First-principles data

[DFT (r2SCAN)] tetragonal Ba1 Cl2 (#129): εs = 14.9 [measured: Ba1 Cl2 (Pnma): static permittivity 11.4 (298 K, at 60 MHz)]
[DFT (r2SCAN)] orthorhombic Mg1 O16 Sb2 Ti5 (#65): calculated Kane energy at the minimum direct band gap = 0.00 eV
[DFT-PBEsol] tetragonal La2 Th1 Y1 (#123): E_form = 0.06 eV per atom
[r2SCAN+rVV10] orthorhombic Cl1 Cr2 I1 Se2 (#25): electron effective mass for density of states calculations = 2.41 m0, electron effective mass in the lightest direction = 0.21 m0, electron effective mass in the heaviest direction = 14.95 m0, vertical energy gap from the conduction band edge to the next band up = 0.27 eV, DOS effective mass md* for holes = 0.68 m0, mh* along the lightest direction = 0.26 m0
[the Bethe-Salpeter equation (on r2SCAN's bands)] trigonal O5 S1 Y4 (#164): Eb^BSE (lowest singlet exciton) = 0.457 eV, splitting between the lowest singlet and the lowest bright exciton = 0.000 meV, total oscillator strength density of the lowest-lying bright exciton = 0.22 per nm³, lowest bright exciton oscillator strength for optimally polarised light = 0.3 per nm³, exciton singlet–triplet splitting = 48.6 meV
[r2SCAN, of the electrons alone, at long wavelengths] triclinic B16 Ba7 O31 (#1): index of refraction (n) = 1.622, birefringence magnitude = 0.147
[r2SCAN+rVV10] tetragonal Sb1 Te1 Y1 (#129): magnetic moment = 0.00 μ_B/atom
[r2SCAN+rVV10] monoclinic Hf1 S4 Sb2 Se1 (#12), nonmagnetic calculation: crystallographic density Dx = 5.39 g/cm^3, cohesive energy per atom = 4.24 eV per atom